Calculated properties

## H2 on O-precovered Rh(211) (7.5 O/nm²), 1.07 nm² surface supercell
r2SCAN+rVV10//rev-vdW-DF2 results
remark: the same calculation in rev-vdW-DF2 missed its lab check on clean surfaces; the slab's lower magnetic state isn't used
adsorption energy E_ads (negative = bound): -0.51 eV

## TaCl5 adsorbed on Al-terminated Al3Ta(110) precovered with 17.9 Ta per nm², 1.4 nm² cell
rev-vdW-DF2 results
remark: this method missed its lab check on clean surfaces; an adsorbed state may be short-lived; it may split as it lands
adsorption energy E_ads (negative = bound): -6.76 eV
shift in adsorption energy vs. the clean surface (positive if weaker): -4.46 eV

## HCHO on CH2CHCHCH2-precovered Mo(110) (1.8 CH2CHCHCH2/nm²), 1.12 nm² surface supercell
rev-vdW-DF2 results
remark: this method missed its lab check on clean surfaces; the layer has a lower arrangement that the search missed
adsorption energy E_ads (negative = bound): -2.43 eV
shift in adsorption energy vs. the clean surface (positive if weaker): -0.04 eV

## SiH3(NMe2) adsorbed on Si(100)-(2×1), with one Br on each dimer atom, intact molecule, surface coverage 0.85 nm^-2
HSE06-D3//r2SCAN+rVV10 results
remark: not checked against measurements
adsorption energy (negative if bound): -0.42 eV

## atomic Cl on Al–Rh-terminated RhAl(110) in the presence of 5.9 preadsorbed Cl per nm², 1.01 nm² surface supercell
rev-vdW-DF2 results
remark: this method missed its lab check on clean surfaces
adsorption energy E_ads (negative = bound): -2.96 eV
shift in adsorption energy vs. the clean surface (positive if weaker): 0.59 eV

## hexafluorobutadiene adsorbed on Si0.5Ge0.5(100), with OH on each dimer's Si and H on its Ge, on alternate sides of the row, coverage 0.82 per nm², intact
r2SCAN+rVV10 results
remark: not checked against measurements; one random arrangement of the alloy; at best metastable, as a reacted form is lower in r2SCAN+rVV10
adsorption energy (negative if bound): -0.50 eV

## Si2H6 adsorbed on Co/Si-terminated CoSi(100) precovered with 4.3 PF3 per nm², 1.17 nm² cell
optB88-vdW//rev-vdW-DF2 results
remark: the same calculation in rev-vdW-DF2 missed its lab check on clean surfaces
adsorption energy E_ads (negative = bound): -1.18 eV

## C2H4 adsorbed on bare rutile-phase TiO2(110), intact molecule, surface coverage 0.87 nm^-2
RPBE-D3//r2SCAN+rVV10 results
remark: depends on the slab's thickness
adsorption energy (negative if bound): -0.59 eV

## MeCpH adsorbed on Si-terminated ZrSi2(021) (axes c < a < b), MeCpH: 1-methylcyclopentadiene
rev-vdW-DF2 results
remark: this method missed its lab check
adsorption energy E_ads (negative = bound): -1.50 eV
ΔE_form (ref. CH4(g) and H2(g)): 4.97 eV

## C2H4 on freestanding 1L-WS2, intact molecule, surface coverage 0.72 nm^-2
ωB97M-V//r2SCAN+rVV10 results
remark: not checked against measurements
adsorption energy (negative if bound): -0.23 eV

## HF on O-precovered Ru(0001) (13.8 O/nm²), 1.02 nm² surface supercell
optB88-vdW//rev-vdW-DF2 results
remark: the same calculation in rev-vdW-DF2 missed its lab check on clean surfaces
adsorption energy E_ads (negative = bound): -0.25 eV
shift in adsorption energy vs. the clean surface (positive if weaker): -0.02 eV

## Si2H6 adsorbed on Si-terminated Mo3Si(110) precovered with 7.4 Br per nm², 1.35 nm² cell
RPBE//rev-vdW-DF2 results
remark: the same calculation in rev-vdW-DF2 missed its lab check on clean surfaces
adsorption energy E_ads (negative = bound): 0.18 eV